According to r²SCAN+rVV10, electron self-trapping in haidingerite (CaHAsO4·H2O) has a trapping energy of 1.30 eV, a trap level below the conduction band edge of 4.06 eV, a structural distortion energy ΔE_dist of 2.76 eV and an activation energy for hopping of 1.30 eV.